Calculations on a substitutional arsenic impurity at the tin site (next to 2 Ge and 2 Sn) in Sn<sub>2</sub>GeSi (space group Pmm2, no. 25) (x_As = 6.25%) with GGA-PBEsol (remark: doubtful) yield a density of states N(E) averaged over approximately E<sub>F</sub> ± 0.4 eV of 0.157 states/eV per atom.